Simulation summary

formula	symmetry	method	result
Ag4InAl2	P3m1, #156	r2SCAN	CIELAB lightness 90; a* -1; CIE 1976 b* coordinate -1; C* value in CIELAB color space 2
ZrMn4Al	F-43m, #216	r2SCAN	max. atomic-sphere spin moment m_s 2.87 μB; ΔE (lowest non-altermagnetic order minus lowest altermagnetic order) -67 meV per magnetic atom